Calculated properties

a-SiO2 terminated by OH at an areal density of 4.1 nm⁻², band of the Si-O stretch of OH bonded to Si (mixed with the motion of the slab's own bonds; the lower in wavenumber of 2 such; one mode per cell) at the reacting site before the step O-SiHCl2* + H2O → O-SiHCl(OH)* + HCl (earlier: SiHCl3 binds at O-H and loses Cl as HCl), 1.5 nm² cell by PBEsol (remark: not checked against measurements; one small patch, and a learned potential made the glass; rough, from few k-points) => infrared intensity (per cell, summed over both in-plane directions) 420 km/mol
otherwise H-passivated Si(001)-(2×1) surface, band of the symmetric Si-H stretch of SiH3 bonded to Si (one mode per cell) at the reacting site after the step Si2H6(g) → SiH3* + SiH3* (at the two atoms of one dimer (bare Si and bare Ge)), 2.4 nm² cell by r²SCAN+rVV10 (remark: not checked against measurements; this method's intensities are noisy on Si and Ge, and weak ones by twofold or more; the product may have lower forms) => infrared intensity (per cell, field normal to the surface) 12 km/mol